DFT results

Crystal & Space group & Functional & Average distance between Ca and its 3 nearest neighbours [Å] & Average distance between Sr and its 3 nearest neighbours [Å] \\
\hline
SrCa3Au2O4Cl2 & Pm & DFT-HSE06 & 2.262 & 2.373 \\